AlRu₂Y₂ [No. 71] by r2SCAN => resistivity–mean free path product along the worst axis 21.7 ×10⁻¹⁶ Ω m²
AlCa₃N₃ [No. 64] by r2SCAN => minimum aluminum–nitrogen bond distance d_min 1.91 Å, minimum calcium–nitrogen bond distance d_min 2.42 Å
NiSc₂As [No. 38] by r2SCAN => volume-normalized absorption cross section of a small nanosphere in water (400–700 nm) 16 μm²/μm³, volume-normalized absorption cross section of a small nanosphere in water (700–1350 nm) 5.8 μm²/μm³
VMgBO₄ [No. 63] by HSE06 => calculated direct gap Eg^dir 3.34 eV
TlBiMg2O6 [R3] by r2SCAN => electric field gradient Vzz at Tl 24.0 ×10²¹ V/m², Tl quadrupolar asymmetry parameter ηQ 0.00, electric field gradient Vzz at Bi 9.70 ×10²¹ V/m², Bi quadrupolar asymmetry parameter ηQ 0.00, magnitude of CQ(Bi) 99.0 MHz, frequency of the uppermost Bi NQR line 16.5 MHz
MnCrWTi [No. 216] by r2SCAN => Mn 3d orbital occupancy per atom 5.9, band center ε_3d − EF of occupied Mn states -1.84 eV
AlZn₂Zr₂ [No. 65] by r2SCAN (remark: metallic, and in good metals electrons carry most of the heat) => Pugh's ratio B/G 1.62, longitudinal acoustic velocity 5.71 km s⁻¹, shear wave velocity 3.32 km s⁻¹, Debye sound velocity vD 3.68 km s⁻¹, Debye temperature 420 K, theoretical minimum κL 1.0 W/(m K)
BiSn₅In₄ [No. 123], 119Sn Mössbauer spectrum by r2SCAN => mean isomer shift δ with respect to CaSnO₃ or SnO₂ 2.95 mm/s
Ca2Ir2Ge2C [C2/m] by r2SCAN => magnitude of CQ(Ge) 47.1 MHz, frequency of the uppermost Ge NQR line 7.85 MHz, electric field gradient Vzz at C -4.20 ×10²¹ V/m², C quadrupolar asymmetry parameter ηQ 0.32
Nb₂NiO₆ [No. 150] by r²SCAN+U => Ni 3d orbital occupancy per atom 8.2, DOS-weighted average of E − E_VBM over occupied Ni 3d states -2.42 eV, Nb 4d orbital occupancy per atom 2.5, DOS-weighted average of E − E_VBM over occupied Nb 4d states -4.04 eV, O 2p orbital occupancy per atom 4.9, DOS-weighted average of E − E_VBM over occupied O 2p states -2.82 eV
PdF2-type ZnF₂ by HSE06 => calculated band gap Eg 6.09 eV [measured: ZnF2 (P42/mnm): band gap 7.0 eV]
Zn₂Cu₃Mg [No. 194] by r2SCAN => volume per atom 13.6 Å³/atom
Nb2Mn3Ir [C2/m] by r2SCAN => absolute value of the spin moment μS at the Mn site (SOC included) 3.06 μ_B
Ir₂RhBa₄O₁₀ [No. 36] by r2SCAN => heat of formation -1.99 eV/atom
ZrCuCsBr₆ [No. 5] by r²SCAN+rVV10 shifted to the HSE06 gap => E_onset (direct absorption, α = 1/μm) 3.08 eV, calculated optical absorption onset relative to Eg 0.02 eV, E_onset (direct absorption, α = 10/μm) 3.17 eV, absorption coefficient at 589 nm from direct transitions 0.00 per μm, ideal solar cell efficiency for a 0.5 μm thick absorber with direct absorption only 3.7 %
IrLa₈As₃Te₄ [No. 166] by r²SCAN+rVV10 => shear modulus 32.9 GPa, Young's modulus 83.7 GPa, Poisson ratio (ν) 0.27, crystallographic density Dx 6.73 g/cc, incompressibility K 60.7 GPa, universal anisotropy factor AU 1.1